When an interstitial carbon atom (C(i)) in ordered Sb2Se1.5S1.5 [Pmc2_1, orthorhombic] is calculated with r2SCAN+rVV10, against HSE06's band edges, the donor ionization energy ΔED from the conduction band edge is 0.43 eV.